Calculated properties

HSE predicts that monoclinic ordered Sn0.75Ge0.25C [Cm, No. 8] (remark: doubtful: it includes the strain energy of another functional's geometry) has an energy of mixing from GeC and SnC in the Cmmm structure of 25.77 meV/atom.